Calculated properties

With DFT (r2SCAN), we obtain for MgSnZn [F-43m] a formation energy of -0.12 eV/atom.

Calculations on LiRhSe2 [P-3m1] (plane: (0 0 1), along: 1 0 0) with r2SCAN+rVV10 yield an ideal shear strength of 3.5 GPa and a shear strain at the peak stress of 20 %.

Calculations on manganese(II) phosphide [P-4m2] with DFT (r2SCAN) yield a volume of 18.3 Å³/atom.

Calculations on Mn2Pd4AlSb [P4/mmm] with DFT (r2SCAN) yield a largest atomic moment of 4.24 μB, a magnetisation of 0.80 T, a size of the spin polarisation at Fermi level of 9 % and a lead of parallel spins over the best other order of 9 meV per magnetic atom.

With DFT (PBEsol), we obtain for Cs2IrO6Rb [Fm-3m] a density of 5.64 g/cm³.

Calculations on CLu2O [R-3m] with DFT (r2SCAN) yield a volume of 14.1 Å³/atom.

Calculations on LiLuBr2Cl2 [P2/c] with r2SCAN+rVV10 yield a volume of 25.8 Å³/atom.

Calculations on Ac2MnFeO6 [I4/m] with r2SCAN+U yield a density of 8.66 g/cm³ and an energy above competing phases of 24 meV/atom.

Calculations on ScAl2P3 [Cmc21] with r2SCANh yield a theoretical band gap of 2.37 eV.

Calculations on ordered NaBr0.5Cl0.5 [R-3m] with DFT (PBE) yield a density of 2.65 g/cm³, an energy above competing phases of 6 meV/atom and a cohesive energy of 2.95 eV/atom.

Calculations on Ca2YTaO6 [P21/c] with DFT (PBE) yield a formation energy of -3.19 eV/atom.

Calculations on RbCo2O3 [Cc] with r2SCAN+U+rVV10 yield a theoretical band gap of 1.18 eV.

With DFT (r2SCAN), we obtain for ZrZn2Al2 [Cmmm] a magnetic moment of 0.00 μB/atom.

With r2SCAN+U, we obtain for α-B2FeO4 a magnetic moment of 0.00 μB/atom.

With r2SCAN+D3, we obtain for SSeZr [Pnma] a density of 4.52 g/cm³ and an energy above competing phases of 7 meV/atom.

Calculations on Fe2H12Zr5 [Cmmm] with DFT (r2SCAN) yield a formation energy of -0.46 eV/atom.